A film with its surfaces parallel to the (0001) planes of Fe2Co2Ge (approximately 12 Å thick, indexed in the unit cell of the ordered structure) was studied in r2SCAN, where its computed bandgap equals 0.00 eV. tetragonal CaMg4Pd2 (space group P42/mnm) was studied in LDA, where its computed bandgap equals 0.00 eV. hexagonal Ag12AlGa5 (space group P-62m) was studied in HSE06, where its computed bandgap equals 0.00 eV. Within HSE06, the (110) surface plane of tetragonal ordered Zr0.8Ti0.2In (space group P4/mmm) (film thickness 4.4 Å) is found to have a computed bandgap of 0.00 eV. Within HSE06, the (110) surface plane of cubic CaLaPdAu (space group F-43m) (film thickness 5.1 Å) is found to have a computed bandgap of 0.00 eV. A free-standing 2D crystal of rhombohedral scandium bromide (space group R-3) (4L) was studied in HSE12, where its computed bandgap equals 4.70 eV. Experiment gives bulk ScBr3 (R-3) an optical gap of 3.5 eV (p to d band edge, approximate, optical absorption). Within r2SCAN, tetragonal Pt4PdZn5 (space group P4/mmm) is found to have a computed bandgap of 0.00 eV. Within r2SCAN, CaMgInZn4 (space group I-4m2) is found to have a computed bandgap of 0.00 eV.